Computed values

Compound  Space group  System  Theory  Remark  Result
atomic I adsorbed on Si-terminated tetragonal WSi2(112) precovered with 14.5 O per nm²  -  1.24 nm² cell  RPBE//rev-vdW-DF2  the same calculation in rev-vdW-DF2 missed its lab check on clean surfaces; the surface itself rearranges; the layer rearranges into a lower form than its reference; may include a further rebuilding of the surface  energy of adsorption (negative = exothermic) -1.19 eV; shift in adsorption energy vs. the clean surface (positive if weaker) 1.16 eV
otherwise H-terminated InN(0001)  -  reaction C2H5* + H* → C2H6(g) (recombinative desorption) at two neighbouring top atoms (In-C2H5 and In-H), H-covered to 0.75 monolayer, 1.30 nm² periodic surface cell  RPBE//r2SCAN+rVV10  r2SCAN+rVV10 missed its lab check on barriers  activation energy E_a 1.63 eV
MgZn7Se8  F-43m  Fe on Zn's site, an ordered alloy, on the 24g site with 4 Se neighbours at a mean 2.46 Å, with the pure elements as reservoirs  HSE06  a hybrid suits this metal reservoir poorly; not checked against measurements  energy of defect formation with the Fermi level at the gap centre 0.39 eV; equilibrium charge state for a mid-gap Fermi level 0.00 e; formation energy in the +1 charge state with the Fermi level at the valence band maximum 0.04 eV; formation energy in the 0 charge state with the Fermi level at the valence band maximum 0.39 eV
tantalum heminitride  P-3m1, no. 164  free-standing (10-10) slab, 0.44 nm thick,, atomic layers: 5, termination: Ta on both faces, as-cut spacing to next Ta layer: 0.89 Å  RPBE on rescaled r2SCAN geometries  this method missed its lab check on elements' work functions  work function 4.36 eV
parallel bilayer of CdCl2 on SnSe2 with its upper layer shifted 1/6 of the cell's long diagonal from AbC CaB stacking  -  stacking written bottom to top (capitals = anions), both layers on one strained lattice, AbC AbC at 1/3  r2SCAN+rVV10  not checked against measurements  stacking energy relative to AbC AbC 39.36 meV per unit cell; vdW gap d_vdW (atomic plane to atomic plane) 3.515 Å; electrostatic potential jump from the vacuum below to the vacuum above 46.6 mV
Al on Sn's site in free-standing monolayer SnS (puckered)  -  -  HSE06  not checked against measurements  formation energy of the neutral defect with fcc Al and α-Sn as references -0.48 eV
carbon-for-selenium substitution paired with a neighbouring selenium vacancy within the same selenium sublayer of free-standing 1L 2H-MoSe2  -  -  rev-vdW-DF2  such values missed their lab check  donor level (0/+1) above E_v -0.27 eV; donor level (0/+1) below E_c 1.76 eV; charge-state transition energy E(+1/0) on the absolute vacuum scale -5.80 eV; acceptor level (-1/0) above E_v 0.98 eV; acceptor level (-1/0) below E_c 0.52 eV; charge-state transition energy E(0/-1) on the absolute vacuum scale -4.56 eV
vacancy-compensated Tm-doped HfO2 (monoclinic, P21/c) with 6.25% Tm on cation sites and 1.56% vacancies on O sites  -  fully relaxed Hf30Tm2O63 supercell, one special quasi-random structure  r2SCAN+rVV10  -  mean static relative permittivity at constant strain 17.0; lowest principal low-frequency permittivity at constant strain, electronic plus ionic 14.2; ε_2^S (static, ε_1^S ≤ ε_2^S ≤ ε_3^S, principal values) 17.8; highest principal component of the static clamped-strain permittivity 19.1